Computed values

| formula | symmetry | method | result |
|---|---|---|---|
| K2Pb2S3 | I213 | r2SCAN, harmonic | lowest optical phonon at Γ (negative if imaginary) by r2SCAN 35 cm⁻¹; highest phonon at Γ without the LO shift by r2SCAN 292 cm⁻¹; lowest phonon among the waves that double the cell (negative if imaginary) by r2SCAN 15 cm⁻¹; most imaginary phonon (negative, or 0 if there is none) by r2SCAN 0 cm⁻¹; top of the phonon spectrum by r2SCAN 316 cm⁻¹; mean phonon frequency by r2SCAN 127 cm⁻¹ |
| F6Ga2Si | Fm-3m | HSE06+D3 | calculated band gap 5.5 eV |
| H2Mo | P63mc | r2SCAN meta-GGA | highest vibration at Γ, without the longitudinal shift 1500 cm⁻¹; lowest optical vibration 181 cm⁻¹; frequency of H in step with its own copies 1192 cm⁻¹ |
| Na2O10Te2U | C2/m | r2SCAN meta-GGA | static dielectric constant 10 |